Mn-Co compound MnCo₅ (space group P4/mmm) / DFT (r2SCAN) / net spin moment 2.15 μB per atom
LiTl₃U₃S₈ (lithium thallium uranium sulfide) (space group R3̄m) / r2SCAN+rVV10 / magnitude of the spin contribution to the uranium magnetic moment in the presence of SOC 1.76 μB
In₂F₃ (indium fluoride) (space group C2/m) / r2SCAN shifted to the HSE06 gap / refractive index in the long-wavelength limit 2.07 / clamped-ion dielectric permittivity ε(∞) 4.27 / optical constant n at 589 nm 2.25 / birefringence in the long-wavelength limit 0.165 / refractive-index anisotropy at 589 nm 0.233 / photon energy hν at the 1 per micron onset of direct absorption 2.67 eV
Pd-Cu-Zn compound Pd₂CuZn₅ (space group I4/mmm) / DFT (r2SCAN) / E_form -0.31 eV atom⁻¹
K-Tl compound K₈Tl₁₁ (space group R3̄c) / DFT (r2SCAN) / number of 3p electrons per potassium atom in filled states 6.0 / centroid of the occupied K 3p PDOS (EF = 0) -15.98 eV / number of 6s electrons per thallium atom in filled states 1.5 / centroid of the occupied Tl 6s PDOS (EF = 0) -6.21 eV / number of 6p electrons per thallium atom in filled states 2.0 / centroid of the occupied Tl 6p PDOS (EF = 0) -2.24 eV
Ba-Ir-Cu-Zn compound Ba₄IrCuZn₂ (space group P6̄m2) / r2SCAN+rVV10 / elastic tensor component C11 44.8 GPa / elastic tensor component C12 25.7 GPa / elastic tensor component C13 7.7 GPa / elastic tensor component C33 23.6 GPa / elastic tensor component C44 2.2 GPa
Rb₆CdO₄ (rubidium cadmium oxide) (space group P6₃mc) / DFT (r2SCAN) / E_form -1.18 eV atom⁻¹
Ba₂SrMoO₆ (barium strontium molybdenum oxide) (space group I4/m) / DFT (r2SCAN) / electric field gradient (EFG) Vzz at barium nuclei -11.2 ×10²¹ V/m² / EFG asymmetry (Ba) 0.00 / Ba NQCC (absolute value) 64.1 MHz / highest Ba NQR frequency 32.1 MHz / electric field gradient (EFG) Vzz at strontium nuclei -0.37 ×10²¹ V/m² / EFG asymmetry (Sr) 0.00